Calculated properties

a-InGaZnO4 (low density, 5.24 g/cc), O atom (bonded to 1 In, 1 Ga and 1 Zn at 1.87 to 2.06 Å), pristine, quenched model 5
functional: r2SCAN meta-GGA
remark: such values missed their lab check; a learned potential made the glass
¹⁷O quadrupole coupling C_Q (eQV_zz/h): 5.05 MHz
quadrupole asymmetry parameter η: 0.32